First-principles data

Task: estimate the r2SCAN result for C6Cs2MnN6Na (P21/c, monoclinic).
Answer: root-mean-square displacement of manganese atoms along a at 298 K 0.150 angstrom, rms displacement u_rms of Mn along [010] at T = 298 K 0.142 angstrom, rms vibrational amplitude of manganese in the c direction at 298 K 0.136 angstrom, root-mean-square displacement of carbon atoms along a at 298 K 0.174 angstrom, rms displacement u_rms of C along [010] at T = 298 K 0.165 angstrom and rms vibrational amplitude of carbon in the c direction at 298 K 0.161 angstrom

Q: What does r2SCAN+U give for Mg3Mn2O8 (Cmce, orthorhombic)?
A: The max. phonon frequency is 909 cm⁻¹, the maximum longitudinal phonon frequency at the Gamma point is 902 cm⁻¹, the average phonon frequency ⟨ω⟩ is 406 cm⁻¹, the Debye temperature from the mean phonon frequency is 778 K, the widest gap in the phonon density of states is 124 cm⁻¹ and the E_ZPE is 75.5 meV per atom.